DFT results

In diffusion via vacancies in NbC (Fm$\bar{3}$m) (substitutional on the Nb site, paired with V_Nb) was studied in PBEsol on r2SCAN geometries (remark: not checked against measurements; the ideal crystal is unstable in this method), where its solute–vacancy binding energy (positive = attractive) equals -0.14 eV.
Within RPBE on r2SCAN geometries, Mg diffusion via vacancies in ScAl (Pm$\bar{3}$m) (substitutional on the Al site, paired with V_Al) (remark: not checked against measurements) is found to have a solute–vacancy binding energy (positive = attractive) of 0.01 eV.
Within PBEsol on r2SCAN geometries, Bi diffusion via vacancies in VN (P$\bar{6}$m2) (on the V sublattice, in a pair with one V vacancy) (remark: not checked against measurements; a structure wasn't relaxed in its final electronic state) is found to have a solute–vacancy binding energy (positive = attractive) of 1.14 eV.
Within optB86b-vdW on r2SCAN geometries, La diffusion via vacancies in RhAl (Pm$\bar{3}$m) (substitutional on the Al site, paired with V_Al) (remark: not checked against measurements) is found to have a solute–vacancy binding energy (positive = attractive) of 0.44 eV.